DFT results

rhombohedral BiAlO$_3$, point defect $\mathrm{Ag_{Al}}$, 1/8 substitution; GW (G0W0 from r²SCAN); theoretical gap between filled and empty levels 2.096 eV
Mg2SiO4 (Fd-3m), Re substituting for Mg, 1 in 8; DD-r²SCANH; theoretical gap between filled and empty levels 4.001 eV; net spin moment of the cell 1 μB; largest spin moment on one atom 0.655 μB
Nb4AsP3 (Pmm2), Ti substituting for Nb (site 1 of 6), 1 in 16; HSE06; theoretical gap between filled and empty levels 0.000 eV
CuSiO$_3$ (copper metasilicate) (#51), point defect $\mathrm{Mg_{Si}}$, 1/8 substitution; LC-ωPBE (remark: not the ground state); theoretical gap between filled and empty levels 6.089 eV; net spin moment of the cell 6 μB; largest spin moment on one atom 0.775 μB
As4 Ge1 Si1 Zn2 (#121); TM; theoretical gap between filled and empty levels 0.000 eV
Ba3 S7 Ti2 (#139), point defect $\mathrm{v_{Ba}}^{0}$ (12-fold site), 24 atoms per supercell; WC; theoretical gap between filled and empty levels 0.000 eV
Cd1 O8 Sn7 (#38), point defect $\mathrm{v_{Sn}}^{0}$ (site 5 of 5), 32 atoms per supercell; r²SCAN+rVV10; theoretical gap between filled and empty levels 0.000 eV
inverse spinel magnesium indium oxide (#74), point defect $\mathrm{Ag_{Mg}}$, 1/4 substitution; DD-r²SCANH; theoretical gap between filled and empty levels 2.471 eV; net spin moment of the cell 0.999 μB; largest spin moment on one atom 0.519 μB